Ga$_2$AgLiS$_4$ (I$\bar{4}$) was studied in MACE-MPA-0 (machine-learned potential), where its shear modulus (Hill average) equals 21.32 GPa, its Young's modulus (Hill average) equals 55.94 GPa, its elastic constant C11 equals 69.00 GPa, its elastic constant C12 equals 38.31 GPa, its elastic constant C13 equals 42.29 GPa and its elastic constant C33 equals 62.79 GPa. Within DFT-HSE06, magnesium metatitanate (C2/m) is found to have a theoretical smallest direct gap of 5.588 eV. Experiment gives MgTiO3 (geikielite, R-3) a band gap of 3.7 eV. Within SCAN, Al$_2$Ga$_2$P$_3$Sb (C2) is found to have a theoretical smallest direct gap of 1.396 eV. Within HLE16, Mg2SeTe (I-42d) (at 6 GPa) is found to have a theoretical band gap of 3.95 eV. Within vdW-DF-cx, In4NSb2As (Pmm2) is found to have a volume of 28.2 Å³/atom. MoTi$_2$S$_4$Se$_2$ (P$\bar{6}$m2) was studied in MS0, where its density of states within about 0.2 eV of the Fermi level equals 0.362 states/eV per atom. Si$_2$GeAl (Cm) was studied in DFT-PBEsol, where its density of states within about 0.2 eV of the Fermi level equals 0.347 states/eV per atom, its mean Fermi velocity equals 8.914 10⁵ m/s, its Drude plasma energy (mean over directions) equals 7.876 eV and its resistivity times mean free path, ρλ (mean over directions) equals 9.064 10⁻¹⁶ Ω m². Within PET-OMat-S (machine-learned potential), Hg$_2$MgSeTe$_2$ (P3m1) (remark: without LO-TO splitting) is found to have a highest zone-center phonon of 245 cm-1. ordered AlP$_{0.25}$As$_{0.75}$ (Pmm2) was studied in AM05 (remark: without LO-TO splitting), where its highest zone-center phonon equals 411 cm-1. ordered ZrS$_{0.5}$Te$_{1.5}$ (Cm) was studied in r2SCAN+D3(BJ), where its density equals 5.646 g/cm³, its mean distance to the nearest neighbour equals 2.728 Å and its mean distance from Te to its 3 nearest neighbours equals 2.906 Å. Within HISS, TiGe (P$\bar{6}$m2) (remark: without LO-TO splitting) is found to have a highest zone-center phonon of 349 cm-1. Al$_2$Ga$_3$InSb$_6$ (P3m1) was studied in DFT-PBEsol, where its elastic constant C44 equals 21.76 GPa, its Poisson's ratio (Hill average) equals 0.273, its Vickers hardness (empirical estimate) equals 4.018 GPa, its longitudinal speed of sound in a polycrystal equals 4.062 km/s, its transverse speed of sound in a polycrystal equals 2.271 km/s and its elastic Debye temperature equals 243.0 K. Within DFT-HSE06, TiLuSbO$_6$ (P312) (constrained to the LuHfSbO$_6$ lattice) is found to have a theoretical band gap of 4.11 eV. Within r2SCAN+D3(BJ), W$_3$ZrSe$_7$Te (P3m1) is found to have a density of 8.259 g/cm³, a mean distance to the nearest neighbour of 2.587 Å, a lattice constant a of 3.420 Å, a lattice constant c of 26.26 Å and a mean distance from the Zr site to its 6 nearest neighbours of 2.640 Å. Sc$_3$C$_2$ (R$\bar{3}$m) was studied in SevenNet-0 (machine-learned potential) (remark: without LO-TO splitting), where its highest zone-center phonon equals 624 cm-1. Within SevenNet-0 (machine-learned potential), SnAlRe (I4mm) is found to have a formation energy of 0.06 eV/atom. In4PAs2Sb (Pmm2) was studied in GFN1-xTB (tight binding), where its lowest optical phonon at the zone centre (negative if imaginary) equals -29.44 cm⁻¹. Within AFQMC, BiSI (P3m1) is found to have a cohesive energy of 2.761 eV/atom. Within DFT-HSE06, GaCo$_3$Mg$_2$ (R$\bar{3}$m) is found to have a theoretical band gap of 0.00 eV. Al$_2$Ga$_2$N$_3$As (Cmm2) was studied in MS1, where its theoretical band gap equals 0.00 eV. Within DFT-r2SCAN, LaMg$_2$Ca (Fm$\bar{3}$m) is found to have an electron-phonon coupling constant λ of 0.534 and an electrons' mean free path at 300 K of 3.753 nm. Within MACE-MPA-0 (machine-learned potential), CuAlCo (I4mm) is found to have a bulk modulus of 151 GPa. Y2In2S (R-3m) was studied in DFT-r2SCAN, where its density of states within about 0.2 eV of the Fermi level equals 0.582 states/eV per atom. BeTe (Fm-3m) was studied in MS1, where its formation energy equals 0.11 eV/atom.